formula & symmetry & theory & mean Bader charge (K) [e] & mean Bader charge (Ag) [e] & mean Bader charge (Au) [e] \\
\hline
K2Ag2Au & Immm & r²SCAN & 0.73 & -0.35 & -0.77 \\